Simulation summary

DFT-r2SCAN predicts that ZrAg2TeO6 (R3) has a magnetic moment of 0.00 μB per atom. r2SCAN+DMFT on the frontier bands at 600 K, paramagnetic predicts that VCs2P4O13 (I4mm) has a paramagnetic band gap from DMFT on the frontier bands of 6.87 eV and a long-lived local moment from DMFT on the frontier bands of 1 μ_B.